First-principles data

crystal  symmetry  theory  result
PuZrF6  R-3m  r²SCAN+U  average Bader volume per Pu atom 23.9 Å³; average Bader volume per Zr atom 10.2 Å³; average Bader volume per F atom 17.9 Å³
Au2 N1 O1 Ti6  Fm-3m, No. 225  r2SCAN  average Bader volume per Ti atom 10.4 Å³; average Bader volume per Au atom 28.3 Å³; average Bader volume per O atom 9.8 Å³; average Bader volume per N atom 11.0 Å³
Pd1 Rh3 Te8  C2/m, No. 12  r²SCAN+rVV10  average Bader volume per Pd atom 18.2 Å³; average Bader volume per Rh atom 17.8 Å³; average Bader volume per Te atom 27.3 Å³
LaScNi2Al4  Amm2  r2SCAN  average Bader volume per La atom 21.7 Å³; average Bader volume per Sc atom 12.8 Å³; average Bader volume per Ni atom 26.3 Å³; average Bader volume per Al atom 13.8 Å³
Ni1 Pt2 Te4  C2/m, No. 12  r2SCAN  average Bader volume per Ni atom 12.4 Å³; average Bader volume per Pt atom 20.8 Å³; average Bader volume per Te atom 25.9 Å³
La3 Rh4 Sn2  C2/m, No. 12  r2SCAN  average Bader volume per La atom 22.3 Å³; average Bader volume per Rh atom 22.8 Å³; average Bader volume per Sn atom 23.6 Å³
LaFeTh2N5  I4/mcm  r2SCAN  average Bader volume per La atom 19.4 Å³; average Bader volume per Fe atom 9.0 Å³; average Bader volume per Th atom 17.4 Å³; average Bader volume per N atom 13.6 Å³
Ag1 I4 Rb1 Sr1  P21/m, No. 11  r²SCAN+rVV10  average Bader volume per Rb atom 30.7 Å³; average Bader volume per Ag atom 23.6 Å³; average Bader volume per Sr atom 21.3 Å³; average Bader volume per I atom 51.5 Å³
CaAg3  Pmmn  r2SCAN  average Bader volume per Ca atom 13.5 Å³; average Bader volume per Ag atom 23.0 Å³
N6 Nb5  P63/mcm, No. 193  r2SCAN  average Bader volume per Nb atom 10.8 Å³; average Bader volume per N atom 11.4 Å³
C14H22O8P2S2  P-1, No. 2  r²SCAN+rVV10  average Bader volume per C atom 11.2 Å³; average Bader volume per H atom 5.3 Å³; average Bader volume per P atom 3.5 Å³; average Bader volume per O atom 17.7 Å³; average Bader volume per S atom 17.1 Å³
Al1 Cu3  Pmmn, No. 59  r2SCAN  average Bader volume per Cu atom 13.7 Å³; average Bader volume per Al atom 7.1 Å³
Li1 Na3 O5 Te1  P-1, No. 2  r2SCAN  average Bader volume per Na atom 8.1 Å³; average Bader volume per Li atom 3.2 Å³; average Bader volume per Te atom 8.8 Å³; average Bader volume per O atom 16.1 Å³
Au1 Pd1 Zr2  Pmc21, No. 26  r2SCAN  average Bader volume per Zr atom 14.9 Å³; average Bader volume per Pd atom 23.4 Å³; average Bader volume per Au atom 25.7 Å³
Bi3 Cs3 In2  Cmcm, No. 63  r²SCAN+rVV10  average Bader volume per Cs atom 40.6 Å³; average Bader volume per In atom 30.5 Å³; average Bader volume per Bi atom 48.4 Å³
Cr1 O5 Se1  P-1, No. 2  r2SCAN  average Bader volume per Cr atom 6.9 Å³; average Bader volume per Se atom 8.1 Å³; average Bader volume per O atom 14.0 Å³
Sc6RhIn5  Cmmm  r2SCAN  average Bader volume per Sc atom 12.7 Å³; average Bader volume per Rh atom 29.7 Å³; average Bader volume per In atom 30.0 Å³
Ba3 In1 Ir3  Cmcm, No. 63  r2SCAN  average Bader volume per Ba atom 27.5 Å³; average Bader volume per Ir atom 29.1 Å³; average Bader volume per In atom 25.2 Å³
Zr3Fe8Al  R3m  r2SCAN  average Bader volume per Zr atom 14.2 Å³; average Bader volume per Fe atom 14.5 Å³; average Bader volume per Al atom 13.0 Å³
Pt6AuZn5  Immm  r2SCAN  average Bader volume per Pt atom 17.9 Å³; average Bader volume per Au atom 16.7 Å³; average Bader volume per Zn atom 10.1 Å³
HfTa2Al2  P4/mbm  r2SCAN  average Bader volume per Hf atom 16.0 Å³; average Bader volume per Ta atom 21.3 Å³; average Bader volume per Al atom 14.0 Å³
Li3 Nd2 Sm1 Te6  C2/m, No. 12  r²SCAN+rVV10  average Bader volume per Li atom 4.3 Å³; average Bader volume per Nd atom 21.1 Å³; average Bader volume per Sm atom 19.8 Å³; average Bader volume per Te atom 47.3 Å³
Co2 Y1 Zn3  Imma, No. 74  r2SCAN  average Bader volume per Y atom 15.5 Å³; average Bader volume per Co atom 15.0 Å³; average Bader volume per Zn atom 15.6 Å³
Ag1 Cl5 Cs2 Pd1  P4/mmm, No. 123  r²SCAN+rVV10  average Bader volume per Cs atom 36.7 Å³; average Bader volume per Ag atom 18.4 Å³; average Bader volume per Pd atom 24.5 Å³; average Bader volume per Cl atom 28.6 Å³
wurtzite CuI  -  r²SCAN+rVV10  average Bader volume per Cu atom 16.4 Å³; average Bader volume per I atom 37.1 Å³
Au1 Mn4 Pd7  P-1, No. 2  r2SCAN  average Bader volume per Mn atom 11.5 Å³; average Bader volume per Pd atom 16.8 Å³; average Bader volume per Au atom 17.9 Å³
Zr2TaAlB8  P6/mmm  r2SCAN  average Bader volume per Zr atom 11.9 Å³; average Bader volume per Ta atom 11.3 Å³; average Bader volume per Al atom 4.3 Å³; average Bader volume per B atom 9.4 Å³
C2 Nb1 Sn2 Ti3  P3m1, No. 156  r2SCAN  average Bader volume per Ti atom 9.8 Å³; average Bader volume per Nb atom 14.0 Å³; average Bader volume per Sn atom 25.2 Å³; average Bader volume per C atom 13.2 Å³
Fe1 O4 Sb1  I-4m2, No. 119  r²SCAN+U  average Bader volume per Fe atom 8.0 Å³; average Bader volume per Sb atom 9.0 Å³; average Bader volume per O atom 14.4 Å³
Ag1 Ru4 Zr5  P4/mmm, No. 123  r2SCAN  average Bader volume per Zr atom 13.7 Å³; average Bader volume per Ru atom 21.9 Å³; average Bader volume per Ag atom 23.1 Å³
As4 Mg2 Ra3  C2/m, No. 12  r²SCAN+rVV10  average Bader volume per Ra atom 32.5 Å³; average Bader volume per Mg atom 7.5 Å³; average Bader volume per As atom 42.0 Å³
TaH6C2O2Br3  P-1, No. 2  r²SCAN+rVV10  average Bader volume per Ta atom 10.8 Å³; average Bader volume per H atom 6.2 Å³; average Bader volume per C atom 9.2 Å³; average Bader volume per O atom 12.7 Å³; average Bader volume per Br atom 36.7 Å³